formula, symmetry, case, lab value, theory, ionization potential [eV]
HfO2, P42/nmc, "(100) surface, 9.0 Å film", -, DFT-PBEsol, 5.11
α-cristobalite SiO2, P41212, "(100) surface, 7.6 Å film", SiO2 (amorphous): ionisation energy = 9.4 eV, BLYP, 7.94
Mg3H2Cl4, -, "(100) slab, about 7 Å thick (on the ordered crystal's own axes)", -, PBE+D3(BJ), 7.59
ZnSe, -, "(11-20) slab, about 8 Å thick, with Te for the outermost Se", -, PBE+D3(BJ), 5.57
brookite TiO2, Pbca, "(010) surface, 4.6 Å film", "TiO2 (anatase, I41/amd): ionisation energy = 7.3 eV (valence band maximum relative to vacuum)", DFT (r2SCAN), 8.42
B1 AlN, -, "(110)-oriented surface, 12.9 Å film", "AlN (P63mc): ionisation energy = 9.5 eV (air-exposed epitaxial film, unchanged after sputter and anneal, synchrotron ARUPS)", PBE+D4, 4.68
LiNbO3, -, "(10-11) slab, about 9 Å thick", -, optB88-vdW, 7.37
matlockite-type SrFBr, P4/nmm, "(100) surface, 4.2 Å film", -, DFT-PBEsol, 7.07